Computed values

| Crystal | Symmetry | Functional | Remark | Energy of mixing ΔE_mix (reference states: ScNi4Al and ScNi4In, both in space group Cmmm) [meV atom⁻¹] |
|---|---|---|---|---|
| Sc2Ni8AlIn | Immm | WC | doubtful: it includes the strain energy of another functional's geometry | 1.080 |